Q: What does r2SCAN give for Ga1 Li1 O2 (Fd-3m, #227)?
A: The density is 5.16 g/cm^3, the E_hull (compound itself excluded from the hull) is 40 meV atom⁻¹ and the cohesive energy of the solid is 4.70 eV per atom.
Experimentally, Ga1 Li1 O2 (orthorhombic, point group mm2, Pna21) has a density of 4.187 g/cm³ (single crystal).

Task: estimate the r2SCAN result for F1 O4 Y3 (R-3m, #166).
Answer: density 5.44 g/cm^3, E_hull (compound itself excluded from the hull) 42 meV atom⁻¹ and cohesive energy of the solid 7.03 eV per atom

Q: What does r2SCAN give for RbBaSbO4 (P212121)?
A: The density is 5.02 g/cm^3, the E_hull (compound itself excluded from the hull) is 16 meV atom⁻¹ and the cohesive energy of the solid is 4.49 eV per atom.

Task: estimate the r2SCAN+rVV10 result for Al1 Sc1 Te1 (P4/nmm, #129).
Answer: density 4.90 g/cm^3, cohesive energy of the solid 4.21 eV per atom and density of states at the Fermi level 0.825 per eV per atom

Task: estimate the r2SCAN result for Ir6BeGa4Al (P21).
Answer: density 14.68 g/cm^3, E_hull (compound itself excluded from the hull) 107 meV atom⁻¹, cohesive energy of the solid 5.60 eV per atom and density of states at the Fermi level 0.56 per eV per atom

Q: What does r2SCAN give for BaTb2O4 (C2/m)?
A: The density is 7.74 g/cm^3 and the E_hull (compound itself excluded from the hull) is 25 meV atom⁻¹.

Task: estimate the r2SCAN+rVV10 result for Na1 Nb1 O3 (R3c, #161).
Answer: density 4.60 g/cm^3, E_hull (compound itself excluded from the hull) -51 meV atom⁻¹ and cohesive energy of the solid 6.06 eV per atom
When Na1 Nb1 O3 (orthorhombic, Pbcm) is measured, the density is 4.55 g/cm³.

Q: What does r2SCAN give for FrRu2P2 (Amm2)?
A: The density is 6.48 g/cm^3, the E_hull (compound itself excluded from the hull) is 54 meV atom⁻¹ and the density of states at the Fermi level is 0.41 per eV per atom.

Q: What does r2SCAN+rVV10 give for Mg1 N1 O1 Se3 Y3 (P21/m, #11)?
A: The density is 5.09 g/cm^3, the E_hull (compound itself excluded from the hull) is 57 meV atom⁻¹ and the cohesive energy of the solid is 5.70 eV per atom.

Q: What does r2SCAN+rVV10 give for K1 O3 Sb1 (Pm-3m, #221)?
A: The density is 5.62 g/cm^3, the E_hull (compound itself excluded from the hull) is 71 meV atom⁻¹ and the cohesive energy of the solid is 4.23 eV per atom.

Task: estimate the r2SCAN+rVV10 result for Cs2 Pd9 Pt4 Rh2 Te30 (P-31m, #162).
Answer: density 8.03 g/cm^3, E_hull (compound itself excluded from the hull) 28 meV atom⁻¹, cohesive energy of the solid 3.68 eV per atom and density of states at the Fermi level 0.35 per eV per atom

Q: What does r2SCAN give for Li2Mg2Si3Te3Se6 (P1)?
A: The density is 3.83 g/cm^3, the E_hull (compound itself excluded from the hull) is 74 meV atom⁻¹ and the cohesive energy of the solid is 3.42 eV per atom.

Task: estimate the r2SCAN result for B1 C3 Mo3 W1 (P-6m2, #187).
Answer: density 10.15 g/cm^3, E_hull (compound itself excluded from the hull) 169 meV atom⁻¹, cohesive energy of the solid 6.82 eV per atom and density of states at the Fermi level 0.30 per eV per atom

Q: What does r2SCAN+D4 give for H2 O3 Si2 (P321, #150)?
A: The density is 1.74 g/cm^3.
In experiments on H2 O3 Si2 (R-3), the density is 1.88 g/cm³ (293 K).

Task: estimate the optB86b-vdW result for delafossite YCuO2 (R-3m, #166).
Answer: density 4.99 g/cm^3 and E_hull (compound itself excluded from the hull) 11 meV atom⁻¹

Task: estimate the r2SCAN result for As2 Th1 (P21/m, #11).
Answer: density 8.61 g/cm^3, E_hull (compound itself excluded from the hull) 12 meV atom⁻¹, cohesive energy of the solid 5.10 eV per atom and density of states at the Fermi level 0.22 per eV per atom

Q: What does r2SCAN give for Ca2AuC8 (R-3m)?
A: The density is 3.96 g/cm^3, the E_hull (compound itself excluded from the hull) is 61 meV atom⁻¹, the cohesive energy of the solid is 6.39 eV per atom and the density of states at the Fermi level is 0.30 per eV per atom.

Q: What does r2SCAN give for Ni4 Si2 Zn3 (P4/mmm, #123)?
A: The density is 7.46 g/cm^3, the E_hull (compound itself excluded from the hull) is 93 meV atom⁻¹, the cohesive energy of the solid is 3.90 eV per atom and the density of states at the Fermi level is 0.32 per eV per atom.

Q: What does r2SCAN+U give for Cu3 O6 Sc1 (Ia-3, #206)?
A: The density is 4.52 g/cm^3 and the E_hull (compound itself excluded from the hull) is 248 meV atom⁻¹.

Task: estimate the r2SCAN result for Ac3 O7 V1 (P63, #173).
Answer: density 7.73 g/cm^3 and cohesive energy of the solid 6.61 eV per atom

Q: What does r2SCAN+rVV10 give for ordered CsTe0.5Se1.5 (P213, #198)?
A: The density is 4.92 g/cm^3, the E_hull (compound itself excluded from the hull) is 23 meV atom⁻¹ and the cohesive energy of the solid is 2.89 eV per atom.

Task: estimate the r2SCAN result for VCo2Ru (Cmcm).
Answer: density 9.49 g/cm^3, E_hull (compound itself excluded from the hull) 98 meV atom⁻¹, cohesive energy of the solid 5.17 eV per atom and density of states at the Fermi level 0.74 per eV per atom

Task: estimate the r2SCAN result for LiLa4Tl3 (Im-3m).
Answer: density 7.86 g/cm^3, E_hull (compound itself excluded from the hull) 36 meV atom⁻¹, cohesive energy of the solid 3.37 eV per atom and density of states at the Fermi level 0.63 per eV per atom

Task: estimate the r2SCAN result for In1 Rh1 Sb1 (F-43m, #216).
Answer: density 8.81 g/cm^3, cohesive energy of the solid 3.89 eV per atom and density of states at the Fermi level 0.413 per eV per atom

Q: What does r2SCAN+rVV10 give for Ba1 Co3 O6 (Cmcm, #63)?
A: The density is 5.46 g/cm^3, the E_hull (compound itself excluded from the hull) is -17 meV atom⁻¹, the cohesive energy of the solid is 5.20 eV per atom and the density of states at the Fermi level is 0.21 per eV per atom.

Q: What does r2SCAN give for Re5 Sc3 W1 (R-3m, #166)?
A: The density is 13.30 g/cm^3, the E_hull (compound itself excluded from the hull) is 2 meV atom⁻¹, the cohesive energy of the solid is 6.74 eV per atom and the density of states at the Fermi level is 0.52 per eV per atom.

Q: What does r2SCAN give for chalcopyrite CuInSe2?
A: The density is 5.68 g/cm^3, the cohesive energy of the solid is 3.40 eV per atom and the density of states at the Fermi level is 0.002 per eV per atom.
When CuInSe2 (I-42d) is measured, the density is 5.77 g/cm³ (chalcopyrite) and the cohesive energy is 3.239 eV per atom (mass spectrometry).

Task: estimate the r2SCAN result for Al1 Zr1 (Pbam, #55).
Answer: density 5.09 g/cm^3, E_hull (compound itself excluded from the hull) 79 meV atom⁻¹, cohesive energy of the solid 5.10 eV per atom and density of states at the Fermi level 0.74 per eV per atom
In the lab, Al1 Zr1 (Cmcm) shows a density of 5.02 g/cm³ (X-ray density, Guinier X-ray diffraction).

Task: estimate the r2SCAN result for MnAs2O6 (P-31m).
Answer: density 5.32 g/cm^3, E_hull (compound itself excluded from the hull) -15 meV atom⁻¹ and cohesive energy of the solid 4.42 eV per atom

Task: estimate the r2SCAN result for C1 In2 Ta2 (P-3m1, #164).
Answer: density 11.56 g/cm^3, cohesive energy of the solid 5.90 eV per atom and density of states at the Fermi level 0.586 per eV per atom

Task: estimate the r2SCAN result for Zr3N4 (P21/m).
Answer: density 6.17 g/cm^3, cohesive energy of the solid 6.92 eV per atom and density of states at the Fermi level 0.127 per eV per atom
Experimentally, Zr3N4 (cubic (c-Zr3N4), I-43d) has a density of 7.15 g/cm³.

Q: What does r2SCAN give for ordered BeTe0.5Se0.5 (Pna21, #33)?
A: The density is 4.70 g/cm^3, the E_hull (compound itself excluded from the hull) is 32 meV atom⁻¹ and the cohesive energy of the solid is 3.77 eV per atom.